Relaxed structures from a DFT study of interstitial N near the interface of amorphous SiO2 on amorphous InGaZnO4

They can include metastable forms and reference structures, such as a clean host or a free molecule. Learned potentials proposed many of the starting structures, and made any amorphous part.

A periodic cell (Ga20In20NO150Si35Zn20, charge -3), relaxed in r2SCAN:
246
Lattice="11 0 0 0 11 0 0 0 26.3236" pbc="T T T"
O 6.531 4.609 0.003
O 7.6 10.142 0.008
Si 9.274 10.156 0.059
O 9.856 0.602 0.289
O 6.976 1.965 0.342
O 1.278 7.779 0.383
O 4.552 2.913 0.554
Zn 0.193 6.012 0.57
Zn 8.996 2.209 0.665
O 1.861 2.671 0.737
O 2.172 10.669 0.749
Ga 6.343 0.315 0.756
In 5.404 6.17 0.922
O 9.232 6.241 1.006
O 9.798 9.157 1.248
O 6.411 7.979 1.331
Zn 3.334 3.755 1.79
Ga 0.569 8.747 2.02
In 1.844 1.096 2.162
In 8.472 7.715 2.18
O 9.19 3.14 2.318
N 0.744 5.235 2.271
O 2.21 5.226 2.255
O 6.283 10.887 2.525
O 4.633 5.332 2.593
Zn 5.064 9.238 2.629
O 2.128 8.259 2.939
Ga 10.758 3.771 3.014
O 0.707 10.444 3.093
O 3.669 10.64 3.105
O 6.157 2.851 3.211
O 3.261 2.373 3.268
Zn 3.27 6.714 3.332
O 10.436 7.709 3.291
O 0.676 2.259 3.624
Zn 7.985 2.505 3.657
In 4.991 1.185 3.767
Ga 5.774 4.537 3.792
O 7.218 5.691 4.046
O 7.886 8.602 4.029
Ga 2.304 9.789 4.004
Zn 0.493 6.176 4.065
O 4.829 7.974 4.056
Zn 7.315 10.411 4.278
O 8.625 0.824 4.449
In 10.778 0.66 4.725
O 10.222 4.604 4.698
Zn 6.5 7.334 4.811
Ga 2.55 2.287 4.999
O 2.29 6.192 4.981
In 9.731 8.424 5.133
O 1.988 0.558 5.287
O 5.685 10.821 5.338
O 4.893 4.743 5.429
O 4.412 2.122 5.711
O 7.371 3.141 5.685
In 8.339 5.078 5.728
O 2.68 9.031 5.658
Zn 4.724 9.059 5.83
O 10.911 9.911 5.905
O 1.979 3.589 6.206
Ga 3.209 5.034 6.159
O 0.153 7.1 6.186
Zn 10.962 3.735 6.348
O 10.306 1.89 6.408
O 8.575 7.152 6.443
Ga 1.934 7.534 6.455
In 8.164 1.324 6.568
Ga 5.651 3.464 6.679
O 6.061 7.832 6.739
O 8.297 10.186 6.873
Ga 4.736 0.723 6.971
In 2.037 10.506 7.196
O 3.189 6.426 7.394
O 9.571 4.795 7.485
O 6.704 4.872 7.615
Ga 7.59 8.592 7.6
O 4.282 10.027 7.561
O 6.209 1.604 7.679
Ga 10.093 6.73 7.707
Zn 10.107 9.925 7.727
O 3.063 1.23 7.929
O 4.151 3.954 7.888
Zn 5.332 6.514 8.017
O 1.664 8.598 8.17
Zn 10.55 1.734 8.437
Ga 2.625 2.926 8.377
O 0.46 0.047 8.526
O 8.622 2.161 8.518
Ga 8.016 3.962 8.648
O 9.351 8.279 8.61
O 0.78 3.257 8.732
O 0.449 6.157 8.874
O 6.906 9.166 9.26
In 2.369 6.946 9.392
O 4.447 7.553 9.493
Ga 6.704 1.33 9.552
Ga 10.859 4.604 9.64
In 4.813 9.563 9.602
Zn 4.931 4.121 9.822
O 6.671 3.212 9.908
O 9.011 4.752 10.036
Zn 1.044 9.599 9.956
O 5.133 0.532 10.113
O 3.262 2.932 10.212
O 6.332 5.962 10.527
O 3.522 5.505 10.573
In 8.537 9.24 10.569
O 2.876 10.037 10.744
O 10.384 10.204 10.797
O 7.829 0.675 10.919
In 3.281 1.035 11.021
O 1.447 7.933 11.102
O 9.922 2.453 11.346
O 0.628 4.89 11.314
Ga 7.986 5.772 11.253
Ga 4.833 6.666 11.302
Zn 2.446 4.153 11.471
O 9.083 7.206 11.594
Ga 10.655 0.788 11.718
In 7.876 2.712 11.73
O 1.366 1.478 11.958
O 4.759 8.382 12.069
In 0.218 6.814 12.334
O 5.824 2.478 12.375
O 7.532 9.297 12.459
Zn 10.712 3.739 12.586
O 7.717 4.611 12.658
In 2.725 8.876 12.69
Zn 7.952 0.163 12.985
O 3.71 1.072 13.124
O 4.604 5.627 13.088
O 9.968 10.976 13.308
O 2.491 4.077 13.431
O 2.218 6.787 13.401
Zn 8.549 7.938 13.432
Ga 5.811 9.161 13.432
Si 5.243 1.476 13.549
O 6.057 0.054 13.589
O 10.296 5.415 13.617
O 10.43 8.322 13.67
O 8.286 1.992 13.843
O 1.4 10.086 13.794
In 6.03 4.161 13.888
Si 3.145 5.535 13.87
In 1.951 1.931 13.969
O 10.914 2.604 14.132
Si 10.842 9.832 14.1
O 6.796 7.851 14.431
O 4.126 9.213 14.482
O 5.269 2.446 14.823
Si 9.465 2.446 14.86
Si 9.773 5.35 15.139
O 9.065 3.928 15.431
O 8.709 6.558 15.428
O 6.33 5.358 15.483
O 3.403 5.576 15.475
Si 7.074 6.739 15.604
O 10.326 9.977 15.655
O 2.151 1.988 15.96
Si 4.085 9.703 16.032
O 9.685 1.497 16.15
O 0.054 5.538 16.105
O 5.35 10.685 16.237
O 2.754 10.481 16.521
O 7.876 10.709 16.541
Si 9.472 10.965 16.6
Si 3.606 5.095 16.999
Si 2.489 0.978 17.134
O 4.417 3.722 17.071
O 6.718 7.375 17.055
O 4.303 8.474 17.054
Si 6.495 0.196 17.23
O 6.336 1.794 17.46
Si 0.589 5.459 17.606
O 2.117 4.934 17.653
Si 5.304 7.487 17.839
O 4.468 6.113 17.929
O 3.795 1.399 18.022
Si 4.964 2.515 17.964
O 9.951 10.761 18.129
O 1.283 0.943 18.221
O 0.536 6.968 18.215
O 10.609 4.527 18.502
O 6.38 10.518 18.697
Si 10.91 0.719 19.01
O 10.075 2.082 19.286
O 5.722 8.052 19.312
O 5.295 3.097 19.451
O 2.533 8.137 19.526
Si 1.1 7.388 19.655
Si 10.318 3.59 19.783
Si 5.833 9.583 19.874
O 4.309 9.943 20.319
O 0.216 0.04 20.437
O 0.094 8.405 20.412
O 3.052 4.028 20.462
O 1.296 6.059 20.545
Si 4.633 3.86 20.695
O 9.062 4.158 20.657
O 0.597 3.556 20.763
Si 3.257 8.83 20.81
O 5.203 5.367 20.885
Si 1.724 4.626 21.14
O 6.739 9.784 21.185
Si 0.529 9.714 21.283
O 2.103 9.585 21.648
O 3.924 7.641 21.683
O 4.877 3.03 22.055
Si 4.94 6.447 22.063
Si 8.711 4.04 22.242
O 6.384 7.074 22.343
O 7.48 3.023 22.418
O 6.039 0.841 22.746
O 1.899 4.828 22.726
O 10.749 9.77 22.669
Si 6.719 10.377 22.714
O 8.809 8.028 22.896
Si 6.072 2.429 22.96
O 10.041 3.581 23.013
O 8.305 5.446 22.968
O 8.288 10.597 23.104
Si 7.689 6.93 23.249
O 4.333 5.665 23.362
Si 9.381 9.457 23.432
O 5.987 9.383 23.717
Si 2.851 5.28 23.954
O 5.829 2.851 24.489
Si 10.484 3.689 24.579
O 2.289 6.645 24.625
O 0.716 2.663 24.729
O 7.336 6.97 24.841
O 2.915 4.004 24.96
O 2.808 9.344 25.017
O 9.706 9.408 24.999
O 2.92 1.187 25.054
O 10.709 5.217 25.108
O 9.103 3.322 25.397
Si 2.17 2.601 25.476
In 6.017 8.713 25.625
In 8.452 5.33 25.728
Si 2.572 7.854 25.698
Si 3.167 10.745 25.832
Si 5.91 3.091 26.099
O 4.807 10.59 26.227
O 4.109 7.54 26.261

A periodic cell (Ga20In20NO150Si35Zn20, charge -1), relaxed in r2SCAN:
246
Lattice="11 0 0 0 11 0 0 0 26.3236" pbc="T T T"
O 6.872 4.535 0.024
Si 9.316 10.016 0.056
O 4.746 10.283 0.102
O 9.864 0.466 0.237
O 7.629 9.964 0.185
O 6.644 1.878 0.401
O 4.61 3.752 0.546
O 1.562 7.48 0.526
Zn 9.47 2.208 0.631
Zn 0.5 5.702 0.607
Ga 6.293 0.167 0.74
N 1.836 2.629 0.778
O 2.097 10.374 0.849
O 0.412 3.01 0.93
In 5.419 5.794 0.934
O 9.596 5.979 1.034
O 6.72 7.427 1.138
O 10.005 9.024 1.165
Ga 0.939 8.756 1.897
Zn 3.002 3.921 1.964
In 8.701 7.538 1.957
In 1.941 1.023 2.209
O 9.201 3.187 2.255
O 1.247 4.969 2.347
O 6.061 10.793 2.509
O 4.362 5.436 2.698
Zn 4.608 9.412 2.724
Ga 10.922 3.629 2.781
O 2.686 8.486 2.876
O 10.932 7.556 3.116
O 0.733 10.332 3.143
O 6.084 2.867 3.191
Zn 7.918 2.451 3.376
O 3.306 2.596 3.434
O 3.511 10.958 3.352
O 0.726 2.154 3.643
Zn 3.668 7.003 3.735
O 8.156 8.555 3.701
Ga 5.593 4.523 3.802
O 7.057 5.65 3.911
Zn 7.404 10.302 3.873
In 5.045 1.258 4.02
Zn 0.803 6.005 3.983
O 8.592 0.825 4.234
Ga 2.232 9.885 4.194
O 5.146 8.239 4.254
O 10.422 4.558 4.484
In 10.67 0.647 4.693
In 9.947 8.226 4.832
Zn 6.836 7.401 4.886
O 2.461 6.188 4.994
Ga 2.479 2.241 5.066
In 8.473 4.93 5.316
O 6.175 10.929 5.293
O 1.791 0.537 5.439
O 4.809 4.627 5.47
O 7.303 3.194 5.645
O 2.682 9.02 5.728
O 10.603 9.871 5.799
O 4.21 1.914 5.908
O 8.617 6.949 5.875
Zn 5.03 9.331 5.955
O 0.216 7.034 6.113
O 10.11 1.887 6.332
O 1.888 3.566 6.288
Zn 10.894 3.675 6.277
Ga 3.187 4.983 6.3
In 7.92 1.26 6.353
Ga 1.937 7.525 6.518
Ga 5.671 3.545 6.75
O 6.219 7.952 6.926
O 9.46 4.773 7.292
In 2.014 10.494 7.279
O 3.039 6.384 7.483
Ga 10.001 6.63 7.492
O 8.175 10.515 7.466
Ga 4.498 0.998 7.594
O 6.129 1.844 7.623
O 4.275 10.167 7.572
O 6.581 4.94 7.722
Zn 10.045 9.853 7.666
O 4.021 3.909 7.905
Ga 7.524 8.838 7.867
O 1.597 8.63 8.198
O 2.769 1.258 8.266
Zn 10.371 1.687 8.342
O 9.222 8.137 8.286
Ga 2.406 3.041 8.429
Zn 5.653 6.624 8.36
O 0.329 0.018 8.482
O 8.491 2.223 8.467
Ga 7.984 4.039 8.586
O 0.577 3.255 8.765
O 0.356 6.178 8.784
Ga 6.824 1.467 9.415
In 2.29 6.966 9.411
O 4.365 7.643 9.499
O 6.847 9.082 9.581
O 5.056 0.712 9.722
Ga 10.786 4.685 9.65
In 4.768 9.628 9.714
Zn 4.858 4.122 9.822
O 6.637 3.3 9.937
O 8.952 4.894 9.938
Zn 0.944 9.649 9.976
O 3.146 3.061 10.243
O 6.281 6.104 10.447
O 3.483 5.579 10.593
O 2.85 10.118 10.739
O 10.322 10.307 10.849
O 7.695 0.694 10.864
In 3.164 1.134 10.924
In 8.372 9.61 10.867
O 1.393 8.008 11.099
Ga 7.93 5.846 11.216
O 0.547 4.977 11.319
Ga 4.782 6.743 11.322
O 9.784 2.519 11.407
Zn 2.378 4.274 11.528
O 8.973 7.299 11.652
Ga 10.583 0.89 11.789
In 7.752 2.686 11.785
O 1.283 1.586 11.94
O 4.76 8.499 12.054
In 0.143 6.904 12.339
O 5.733 2.512 12.362
Zn 10.596 3.828 12.601
O 7.619 4.654 12.595
In 2.698 8.943 12.713
O 7.569 9.465 12.792
O 3.615 1.109 13.027
O 4.572 5.72 13.086
O 9.932 0.062 13.382
O 2.188 6.869 13.397
Si 5.112 1.533 13.53
O 2.453 4.168 13.463
Zn 8.512 7.901 13.533
Ga 5.76 9.199 13.522
Zn 7.912 0.225 13.6
O 10.233 5.492 13.626
O 5.936 0.13 13.658
O 10.406 8.393 13.68
O 1.371 10.168 13.762
In 5.958 4.215 13.888
Si 3.116 5.625 13.896
In 1.907 2.009 13.961
O 8.22 2.101 13.984
O 10.865 2.68 14.138
Si 10.829 9.892 14.124
O 6.662 7.77 14.41
O 4.082 9.215 14.51
O 5.085 2.528 14.78
Si 9.465 2.537 14.955
Si 9.76 5.441 15.169
O 8.663 6.638 15.41
O 9.088 4.016 15.52
O 6.356 5.302 15.53
O 3.419 5.652 15.489
Si 7.011 6.729 15.621
O 10.343 10.023 15.682
O 2.1 1.995 15.946
O 0.053 5.667 16.099
Si 4.056 9.684 16.076
O 9.704 1.538 16.201
O 5.371 10.599 16.284
O 2.737 10.497 16.505
O 7.885 10.748 16.513
Si 9.489 10.997 16.643
Si 3.595 5.122 17.013
Si 2.467 0.991 17.121
O 4.388 3.74 17.061
O 6.666 7.396 17.052
O 4.23 8.449 17.091
Si 6.498 0.185 17.258
O 6.311 1.788 17.398
O 2.096 4.965 17.634
Si 0.572 5.502 17.607
Si 4.954 2.524 17.931
Si 5.271 7.496 17.876
O 3.785 1.409 17.988
O 4.464 6.107 17.972
O 1.276 0.926 18.212
O 9.944 10.737 18.164
O 0.515 6.99 18.256
O 10.588 4.521 18.444
O 6.425 10.548 18.748
Si 10.924 0.695 19.032
O 10.074 2.051 19.255
O 5.731 8.079 19.327
O 5.328 3.079 19.415
O 2.546 8.106 19.569
Si 10.332 3.564 19.722
Si 1.1 7.382 19.696
Si 5.83 9.605 19.912
O 4.292 9.945 20.316
O 3.11 4.049 20.432
O 0.268 0.032 20.457
O 0.112 8.402 20.468
O 9.08 4.093 20.619
O 1.289 6.035 20.555
O 0.644 3.517 20.657
Si 4.687 3.841 20.669
Si 3.283 8.802 20.841
O 5.289 5.338 20.867
Si 1.748 4.589 21.086
Si 0.568 9.712 21.323
O 6.666 9.778 21.274
O 3.996 7.619 21.701
O 2.137 9.546 21.704
O 4.919 2.98 22.016
Si 4.99 6.393 22.059
Si 8.77 3.955 22.205
O 6.42 7.001 22.438
O 7.504 2.994 22.453
O 1.89 4.737 22.682
O 10.783 9.797 22.71
O 8.852 8.012 22.774
Si 6.715 10.356 22.809
O 6.037 0.823 22.907
O 10.111 3.447 22.936
O 8.458 5.395 22.904
Si 6.083 2.427 22.994
O 8.303 10.578 23.106
Si 7.817 6.856 23.195
O 4.352 5.543 23.306
Si 9.388 9.422 23.39
Si 2.904 5.059 23.888
O 6.059 9.359 23.874
O 5.786 2.941 24.498
Si 10.553 3.48 24.502
O 0.737 2.373 24.63
O 2.38 6.349 24.728
O 2.96 3.687 24.761
O 7.588 6.878 24.809
O 9.625 9.268 24.969
O 10.883 4.981 25.087
O 2.84 9.089 25.083
O 2.983 0.957 25.248
O 9.147 3.166 25.296
Si 2.167 2.392 25.391
In 8.707 5.243 25.686
Si 2.761 7.575 25.725
In 6.221 8.434 25.667
Si 3.154 10.459 25.945
Si 5.938 3.194 26.099
O 4.321 7.285 26.204

A periodic cell (Ga20In20NO150Si35Zn20, charge -1), relaxed in r2SCAN:
246
Lattice="11 0 0 0 11 0 0 0 26.3236" pbc="T T T"
O 6.851 4.553 0.011
O 7.686 10.057 0.134
O 4.718 10.336 0.186
O 6.714 1.929 0.398
Zn 0.509 5.779 0.535
O 1.668 7.426 0.542
O 4.602 3.746 0.615
Ga 6.317 0.183 0.735
N 9.851 0.683 0.749
Zn 8.767 2.263 0.683
O 2.014 2.443 0.709
O 1.991 10.362 0.785
In 5.466 5.837 0.989
O 9.619 6.046 0.977
O 6.83 7.449 1.101
O 10.152 9.056 1.052
In 0.794 0.898 1.613
In 8.807 7.641 1.907
Ga 1.029 8.739 1.869
Zn 2.954 3.692 1.972
O 9.062 3.381 2.245
O 1.106 4.775 2.186
O 6.167 10.878 2.507
O 4.376 5.563 2.706
Zn 4.651 9.56 2.705
O 2.743 8.605 2.827
Ga 10.715 3.724 2.911
O 10.988 7.533 3.062
O 6.108 2.958 3.166
O 0.667 10.3 3.153
O 0.527 2.123 3.325
O 3.633 0.08 3.387
Zn 7.93 2.597 3.564
O 3.434 2.956 3.665
Zn 3.718 7.14 3.716
O 8.256 8.63 3.66
Ga 5.512 4.572 3.818
Zn 0.88 5.983 3.869
Zn 7.499 10.384 3.853
In 5.101 1.355 4.014
O 7.026 5.686 3.968
Ga 2.284 10.098 4.081
O 5.2 8.356 4.227
O 8.649 0.919 4.253
O 10.416 4.638 4.543
In 10.715 0.733 4.721
Zn 6.886 7.489 4.816
In 10.052 8.284 4.798
O 2.474 6.258 4.924
Ga 2.634 2.329 5.159
O 6.272 0.022 5.286
O 1.798 0.703 5.409
In 8.413 5.025 5.417
O 4.857 4.734 5.535
O 7.342 3.203 5.627
O 2.619 9.162 5.639
O 10.568 9.956 5.82
O 8.675 7.053 5.866
Zn 5.111 9.459 5.908
O 4.324 1.989 5.996
O 0.276 7.105 6.119
Ga 3.192 5.064 6.249
O 10.162 1.968 6.346
O 1.92 3.658 6.314
In 7.958 1.272 6.38
Zn 10.924 3.76 6.351
Ga 1.996 7.638 6.464
Ga 5.657 3.54 6.763
O 6.238 8.01 6.868
In 2.037 10.569 7.237
O 9.488 4.848 7.314
O 3.199 6.517 7.394
Ga 10.052 6.705 7.485
O 4.291 10.195 7.542
O 8.147 10.552 7.566
Ga 4.562 1.013 7.699
O 6.195 1.871 7.658
O 6.605 4.955 7.699
Zn 10.033 9.915 7.691
Ga 7.535 8.822 7.891
O 4.054 4.006 7.965
Zn 5.397 6.626 8.051
O 1.664 8.678 8.17
O 2.802 1.319 8.271
O 9.255 8.176 8.314
Zn 10.438 1.738 8.355
O 0.371 0.053 8.47
O 8.558 2.256 8.471
Ga 2.476 3.11 8.496
Ga 7.984 4.058 8.621
O 0.632 3.309 8.791
O 0.416 6.2 8.759
Ga 6.915 1.444 9.413
In 2.31 7.02 9.384
O 4.412 7.623 9.477
O 6.862 9.032 9.609
O 5.103 0.699 9.7
Ga 10.795 4.735 9.651
In 4.797 9.61 9.713
Zn 4.96 4.198 9.881
O 8.962 4.934 9.946
O 6.706 3.269 9.957
Zn 0.978 9.681 9.961
O 3.235 3.087 10.298
O 3.389 5.646 10.614
O 6.199 5.912 10.568
O 2.885 10.128 10.724
O 10.333 10.305 10.816
O 7.726 0.658 10.883
In 3.189 1.144 10.939
In 8.398 9.561 10.882
O 1.386 8.034 11.099
O 0.528 4.983 11.332
Ga 7.901 5.803 11.257
Ga 4.751 6.731 11.328
O 9.786 2.514 11.413
Zn 2.367 4.284 11.54
O 8.938 7.274 11.667
Ga 10.585 0.883 11.772
In 7.757 2.649 11.821
O 1.289 1.575 11.928
O 4.751 8.483 12.047
In 0.149 6.897 12.345
O 5.728 2.485 12.367
Zn 10.581 3.825 12.614
O 7.658 4.609 12.653
In 2.69 8.932 12.711
O 7.563 9.434 12.801
O 3.605 1.089 13.045
O 4.534 5.688 13.106
O 9.928 0.042 13.356
O 2.167 6.857 13.412
Si 5.105 1.512 13.542
O 2.41 4.149 13.478
Ga 5.752 9.174 13.523
Zn 7.907 0.188 13.596
Zn 8.503 7.868 13.554
O 5.925 0.105 13.658
O 10.245 5.485 13.651
O 10.396 8.381 13.671
O 1.363 10.159 13.759
In 5.94 4.201 13.887
Si 3.082 5.602 13.915
In 1.889 1.985 13.97
O 8.208 2.054 14.004
O 10.847 2.652 14.142
Si 10.821 9.88 14.112
O 6.642 7.745 14.423
O 4.067 9.181 14.501
O 5.074 2.511 14.787
Si 9.452 2.505 14.967
Si 9.745 5.413 15.184
O 8.643 6.61 15.415
O 9.068 3.987 15.521
O 6.329 5.277 15.539
O 3.376 5.62 15.51
Si 6.991 6.701 15.632
O 10.323 10.007 15.666
O 2.037 1.932 15.967
O 0.018 5.625 16.143
Si 4.038 9.64 16.069
O 9.688 1.51 16.22
O 5.354 10.554 16.275
O 2.714 10.443 16.499
O 7.868 10.711 16.519
Si 9.472 10.964 16.646
Si 3.563 5.085 17.029
Si 2.435 0.927 17.131
O 4.356 3.701 17.076
O 6.649 7.36 17.067
O 4.21 8.403 17.082
Si 6.476 0.145 17.252
O 6.287 1.748 17.383
Si 0.54 5.441 17.646
O 2.069 4.921 17.663
Si 4.928 2.473 17.924
Si 5.247 7.457 17.88
O 3.763 1.355 17.975
O 4.438 6.07 17.982
O 9.929 10.669 18.16
O 1.275 0.827 18.258
O 0.463 6.919 18.315
O 10.571 4.439 18.479
O 6.383 10.514 18.744
Si 10.909 0.597 19.059
O 10.073 1.963 19.279
O 5.693 8.046 19.332
O 5.305 2.999 19.418
O 2.5 8.07 19.586
Si 1.077 7.307 19.743
Si 10.314 3.474 19.75
Si 5.787 9.575 19.909
O 4.248 9.908 20.319
O 3.068 3.898 20.458
O 0.205 10.92 20.489
O 1.326 5.952 20.576
O 0.087 8.293 20.555
O 0.604 3.449 20.713
Si 4.655 3.756 20.669
O 9.052 3.974 20.651
O 5.203 5.276 20.823
Si 3.247 8.763 20.854
Si 1.736 4.498 21.118
O 6.625 9.763 21.267
Si 0.529 9.623 21.387
O 3.966 7.574 21.702
O 2.109 9.495 21.739
O 4.928 2.926 22.029
Si 4.955 6.336 22.02
Si 8.767 3.859 22.241
O 6.408 6.92 22.334
O 7.502 2.912 22.526
O 1.893 4.66 22.714
O 8.816 7.923 22.671
O 10.759 9.694 22.788
Si 6.695 10.304 22.811
O 8.457 5.318 22.895
O 6.023 0.769 22.97
Si 6.063 2.372 23.033
O 10.101 3.364 22.997
Si 7.787 6.776 23.116
O 8.286 10.483 23.104
O 4.359 5.485 23.287
Si 9.333 9.288 23.399
Si 2.921 5.018 23.9
O 6.019 9.292 23.854
O 5.733 2.902 24.532
Si 10.54 3.438 24.56
O 2.42 6.329 24.723
O 7.523 6.805 24.724
O 0.746 2.382 24.75
O 2.987 3.669 24.81
O 9.412 8.98 24.974
O 10.896 4.941 25.117
O 2.901 9.064 25.106
O 2.963 0.894 25.158
Si 2.223 2.352 25.419
O 9.125 3.199 25.363
O 10.146 0.326 25.578
In 6.338 8.424 25.639
In 8.695 5.294 25.665
Si 2.848 7.545 25.718
Si 3.144 10.457 25.953
Si 5.899 3.229 26.114
O 4.41 7.265 26.168
Si 9.396 10.044 26.275

A periodic cell (Ga20In20NO150Si35Zn20, charge -1), relaxed in r2SCAN:
246
Lattice="11 0 0 0 11 0 0 0 26.3236" pbc="T T T"
O 6.92 4.511 0.128
O 4.729 10.301 0.091
O 7.605 9.941 0.176
O 6.537 1.875 0.458
Zn 9.912 2.138 0.521
O 1.97 3.062 0.479
O 4.599 3.839 0.498
O 1.578 7.501 0.533
Zn 0.516 5.773 0.592
Ga 6.278 0.145 0.739
O 2.105 10.359 0.886
In 5.458 5.819 0.968
O 9.615 6.031 0.999
O 6.762 7.432 1.129
N 0.812 2.404 1.2
O 10.003 9.113 1.179
Ga 0.954 8.767 1.921
Zn 3.085 3.998 2.007
In 8.735 7.581 1.957
O 9.368 3.027 2.171
In 1.867 0.96 2.295
O 1.247 4.927 2.281
O 6.053 10.768 2.514
O 4.408 5.433 2.736
Zn 4.591 9.39 2.748
Ga 0.046 3.509 2.79
O 2.669 8.462 2.918
O 10.915 7.541 3.097
Zn 7.958 2.39 3.174
O 6.126 2.859 3.214
O 0.714 10.302 3.205
O 3.241 2.531 3.318
O 3.492 10.92 3.382
O 8.165 8.562 3.719
Ga 5.648 4.514 3.845
Zn 3.669 6.989 3.792
O 7.097 5.642 3.903
Zn 0.783 5.968 3.946
Zn 7.39 10.3 3.91
In 5.034 1.246 3.973
O 0.734 2.18 3.957
O 8.577 0.837 4.234
O 5.161 8.212 4.258
Ga 2.226 9.857 4.267
O 10.425 4.538 4.457
In 10.634 0.598 4.797
In 9.947 8.189 4.845
Zn 6.852 7.386 4.9
Ga 2.408 2.204 5.041
O 2.433 6.125 4.979
In 8.498 4.901 5.314
O 6.137 10.937 5.305
O 1.814 0.45 5.492
O 4.815 4.633 5.486
O 7.271 3.231 5.726
O 4.161 1.918 5.81
O 2.73 8.947 5.761
O 10.65 9.8 5.834
O 8.611 6.922 5.883
Zn 5.014 9.295 5.971
O 0.204 6.99 6.119
Zn 10.891 3.631 6.25
O 1.884 3.531 6.329
Ga 3.174 4.951 6.31
In 7.874 1.281 6.367
O 10.062 1.865 6.392
Ga 1.913 7.488 6.538
Ga 5.687 3.606 6.811
O 6.219 7.945 6.935
O 9.46 4.747 7.303
In 2.022 10.453 7.336
Ga 4.461 1.001 7.44
O 8.205 10.489 7.386
O 3.01 6.349 7.492
Ga 9.996 6.601 7.513
O 4.292 10.175 7.587
O 6.064 1.843 7.653
Zn 10.059 9.823 7.694
O 6.582 4.976 7.787
O 4.018 3.89 7.903
Ga 7.53 8.845 7.855
O 2.796 1.246 8.243
O 1.571 8.599 8.213
O 9.213 8.115 8.293
Zn 10.325 1.667 8.39
Ga 2.384 3.014 8.419
Zn 5.691 6.658 8.425
O 0.323 0.007 8.513
O 8.437 2.206 8.497
Ga 7.984 4.033 8.609
O 0.559 3.218 8.794
O 0.353 6.157 8.8
In 2.29 6.949 9.427
Ga 6.75 1.478 9.466
O 4.352 7.659 9.513
O 6.852 9.123 9.563
Ga 10.791 4.661 9.669
In 4.763 9.643 9.739
Zn 4.823 4.107 9.825
O 5.049 0.697 9.87
O 6.606 3.317 9.963
O 8.956 4.881 9.963
Zn 0.935 9.646 10.015
O 3.115 3.053 10.238
O 6.313 6.178 10.468
O 3.512 5.568 10.604
O 2.821 10.122 10.758
O 7.7 0.718 10.885
In 8.361 9.639 10.872
O 10.317 10.314 10.882
In 3.173 1.136 10.961
O 1.396 7.995 11.108
Ga 7.947 5.859 11.234
O 0.56 4.976 11.332
Ga 4.792 6.751 11.342
O 9.794 2.522 11.424
Zn 2.386 4.268 11.542
O 8.993 7.309 11.665
Ga 10.593 0.897 11.82
In 7.76 2.701 11.8
O 1.29 1.595 11.978
O 4.762 8.512 12.062
O 5.742 2.528 12.398
In 0.142 6.905 12.351
Zn 10.616 3.825 12.614
O 7.617 4.667 12.606
In 2.699 8.945 12.722
O 7.569 9.476 12.796
O 3.62 1.117 13.065
O 4.58 5.734 13.101
O 9.937 0.068 13.412
O 2.192 6.874 13.41
O 2.467 4.173 13.479
Zn 8.518 7.917 13.538
Ga 5.766 9.211 13.529
Zn 7.919 0.236 13.614
Si 5.119 1.543 13.561
O 10.224 5.492 13.625
O 5.946 0.141 13.684
O 10.412 8.395 13.702
O 1.377 10.167 13.776
In 5.963 4.223 13.906
Si 3.124 5.634 13.909
In 1.917 2.019 13.999
O 8.231 2.114 14.001
Si 10.838 9.893 14.145
O 10.876 2.691 14.16
O 6.673 7.784 14.424
O 4.089 9.223 14.513
O 5.084 2.538 14.811
Si 9.474 2.547 14.973
Si 9.766 5.448 15.172
O 8.673 6.645 15.424
O 9.097 4.026 15.54
O 6.361 5.316 15.544
O 3.431 5.662 15.501
Si 7.023 6.74 15.633
O 10.364 10.027 15.707
O 2.064 1.989 15.993
O 0.076 5.677 16.078
Si 4.065 9.688 16.078
O 9.715 1.546 16.219
O 5.378 10.602 16.293
O 2.745 10.497 16.51
O 7.895 10.757 16.502
Si 9.498 0.005 16.653
Si 3.605 5.138 17.026
Si 2.468 0.977 17.149
O 4.387 3.75 17.083
O 6.682 7.406 17.066
O 4.241 8.448 17.084
Si 6.512 0.197 17.252
O 6.32 1.8 17.388
O 2.104 4.991 17.645
Si 0.581 5.529 17.591
Si 4.962 2.525 17.933
Si 5.283 7.51 17.881
O 3.796 1.407 17.994
O 4.476 6.121 17.986
O 0.509 7.025 18.224
O 9.937 10.743 18.18
O 1.305 0.868 18.271
O 10.588 4.55 18.42
O 6.455 10.57 18.748
Si 10.924 0.684 19.056
O 10.11 2.067 19.239
O 5.732 8.11 19.329
O 5.344 3.062 19.421
O 2.533 8.201 19.509
Si 10.344 3.586 19.693
Si 1.118 7.421 19.651
Si 5.838 9.64 19.907
O 4.298 10.002 20.29
O 0.2 0.028 20.502
O 3.13 3.996 20.486
O 1.389 6.062 20.467
O 0.12 8.392 20.474
O 0.649 3.572 20.637
O 9.076 4.091 20.582
Si 4.719 3.835 20.676
O 5.286 5.353 20.811
Si 3.278 8.861 20.794
Si 1.772 4.622 21.062
Si 0.553 9.702 21.343
O 6.66 9.815 21.277
O 3.993 7.657 21.622
O 2.136 9.583 21.685
O 5.006 3.005 22.032
Si 4.994 6.438 21.976
Si 8.782 3.937 22.166
O 7.588 2.898 22.439
O 6.425 7.036 22.357
O 1.868 4.847 22.656
O 8.858 7.94 22.727
O 10.791 9.729 22.748
Si 6.718 10.344 22.828
O 10.155 3.516 22.894
O 8.387 5.346 22.868
O 6.057 0.817 22.979
Si 6.148 2.423 23.016
O 8.311 10.508 23.13
O 4.365 5.611 23.238
Si 7.788 6.819 23.156
Si 9.38 9.33 23.39
Si 2.938 5.11 23.829
O 6.035 9.33 23.861
O 5.888 2.997 24.507
Si 10.591 3.536 24.451
O 0.772 2.418 24.571
O 3.078 3.666 24.572
O 2.431 6.34 24.762
O 7.536 6.814 24.768
O 9.547 9.067 24.97
O 10.943 4.997 25.103
O 2.832 9.104 25.091
O 2.93 0.986 25.301
Si 2.226 2.47 25.265
O 9.233 3.18 25.297
In 6.237 8.413 25.65
In 8.708 5.224 25.702
Si 2.786 7.592 25.74
Si 3.139 10.469 25.967
Si 5.948 3.218 26.122
O 9.792 0.436 26.181
O 4.339 7.316 26.241
Si 9.289 9.976 26.3
